Calculated properties

rev-vdW-DF2 run on ordered Sc0.5Ga0.5N (Pmmn) finished: calculated energy band gap = 1.44 eV
DFT-HSE06 run on ordered Sn0.4Si0.6 (R3m) finished: calculated energy band gap = 0.39 eV
DD-RSH-CAM run on tetragonal CHN, under 3 GPa finished: calculated energy band gap = 10.34 eV
DFT-PBEsol run on MoCr7 (I4/mmm), under biaxial strain of -2% in the (001) plane finished: calculated energy band gap = 0.00 eV
SCAN0 run on Ca2AuAs (R3m) finished: calculated energy band gap = 1.29 eV
GW (G0W0 from LDA) run on Ca2MgSe3 (P-3m1), lattice fixed to that of Ca2MgS3 finished: calculated energy band gap = 3.08 eV
r²SCANh run on BeHg3S2Se2 (Fmm2), +1% biaxial strain in the (001) plane finished: calculated energy band gap = 1.08 eV
optB88-vdW run on HfAuCu4 (F-43m) finished: calculated energy band gap = 0.00 eV
GW (G0W0 from HSE06) run on B4P3N (Imm2), +3% biaxial (010) strain at constant perpendicular cell length finished: calculated energy band gap = 1.16 eV
DFT-HSE06 run on Rb2AuH5 (I4mm), lattice fixed to that of Cs2AuH5 finished: calculated energy band gap = 2.64 eV
DFT-HSE06 run on ZrIr2Ga (I4/mmm) finished: calculated energy band gap = 0.00 eV
evGW@r²SCAN run on Rb2MnCl5Br (I4mm) finished: calculated energy band gap = 4.04 eV
DFT-HSE06 run on 2H-ScCuO2 (P63/mmc), +2.25% shear strain between [0001] and [11-20] finished: calculated energy band gap = 3.69 eV [experiment: unstrained ScCuO2 (phase not stated): band gap = 3.5 eV]
DD-r²SCANH+SOC run on Li3H3I2ClBr3 (Cm), under biaxial strain of +0.5% in the (001) plane finished: calculated energy band gap = 6.61 eV
revTPSS run on CaY2Au3 (P4/mmm) finished: calculated energy band gap = 0.00 eV
DFT-HSE06 run on Cu2HgGeSTe2Se (Cm), lattice fixed to that of Cu2HgSiSTe2Se (remark: doubtful) finished: calculated energy band gap = 0.56 eV
DFT-HSE06 run on Co2InB2 (Cmmm) finished: calculated energy band gap = 0.00 eV
HSEsol+SOC run on ordered Si1.5Ge0.5C (Imm2) finished: calculated energy band gap = 0.00 eV
rev-vdW-DF2 run on BeZn3S4 (R3m), ε_[1-100] = +1.6%, uniaxial finished: calculated energy band gap = 2.44 eV
DFT (LDA) run on SrPd2Si2 (I4/mmm) finished: calculated energy band gap = 0.00 eV
DFT-r2SCAN run on Mg4RhPd2Au (R-3m), ε_[0001] = +2%, uniaxial finished: calculated energy band gap = 0.00 eV
rev-vdW-DF2 run on W3N (P6322) finished: calculated energy band gap = 0.00 eV
DFT-HSE06 run on BeHF (I212121), under biaxial strain of -2% in the (100) plane finished: calculated energy band gap = 8.05 eV
GLLB-SC run on zincblende Si0.5Ge0.5, under 3 GPa finished: calculated energy band gap = 0.87 eV [experiment: Si0.5Ge0.5 (alloy, amorphous): optical gap = 1.43 eV (film, hydrogenated a-Si,Ge:H, about 50 at.% Ge, magnetron sputtered, Tauc plot)]
DFT-HSE06 run on CuCoP (P4/nmm) finished: calculated energy band gap = 0.00 eV
mBEEF run on CoPt3 (C2/m), under biaxial strain of +1.2% in the (001) plane finished: calculated energy band gap = 0.00 eV
DFT-HSE06 run on 4H-ZnS (P63mc), +1.6% uniaxial strain along [0001] finished: calculated energy band gap = 3.34 eV [experiment: unstrained ZnS (4H, P63mc): band gap = 3.85 eV]
CAM-B3LYP run on Pb2LaTaO6 (R-3) finished: calculated energy band gap = 6.94 eV
LAK run on HfZrSi4C6 (Cm) finished: calculated energy band gap = 0.94 eV
DFT-HSE06 run on Cd2GaBiO6 (R3) finished: calculated energy band gap = 1.52 eV
TASK run on CaTiF6 (Fm-3m) finished: calculated energy band gap = 5.95 eV
MS-B86bl run on Cu2In (C2/c), +2.4% biaxial (010) strain at constant perpendicular cell length finished: calculated energy band gap = 0.00 eV